compound, case, method, remark, surface stress along the cell's 5.21 Å edge (positive if tensile) [N/m], surface stress perpendicular to the cell's 5.21 Å edge (positive if tensile) [N/m], magnitude of the shear surface stress along the cell's 5.21 Å edge [N/m]
"substrate-free Hf0.5Zr0.5O2 film 6 cation layers thick, cut parallel to the (-101) plane of the monoclinic P21/c crystal", "bare, with alternating planes of hafnium and zirconium", r2SCAN+rVV10, not checked against measurements, -3.73, 1.47, 0.02